Mo2S2SeTe (space group P3m1), As substituting for Se (site 1 of 2), 1 in 6 by rVV10 → substitution energy 1.14 eV
elemental silicon, Bi at a substitutional site (Bi_Si), on 1 of 54 sublattice sites by rev-vdW-DF2 (remark: doubtful: it includes the strain energy of another functional's geometry) → substitution energy 1.74 eV
tetragonal Al2Ni3Mn (space group No. 123), Pd atom occupying a Ni lattice site (Pd_Ni) (next to 8 Al), on 1 of 12 sublattice sites by PBEsol → substitution energy -0.33 eV
stishovite (silicon(IV) oxide), Sb atom occupying a Si lattice site (Sb_Si), on 1 of 8 sublattice sites by PBE (remark: doubtful) → substitution energy 7.25 eV
monoclinic lanthanum disulphide, P atom occupying a S lattice site (P_S) (next to 5 La), on 1 of 16 sublattice sites by LAK (remark: doubtful: it includes the strain energy of another functional's geometry) → substitution energy 3.43 eV
tetragonal magnesium dicarbide (space group No. 139), B atom occupying a C lattice site (B_C), on 1 of 16 sublattice sites by LDA (remark: doubtful: it includes the strain energy of another functional's geometry) → substitution energy 1.23 eV
indium monoantimonide, Si atom occupying a Sb lattice site (Si_Sb), on 1 of 16 sublattice sites by LDA (remark: doubtful: it includes the strain energy of another functional's geometry) → substitution energy 0.87 eV
w-BN (space group P63mc), Zn substituting for B, 1 in 18 by LDA (remark: doubtful: it includes the strain energy of another functional's geometry) → substitution energy 6.95 eV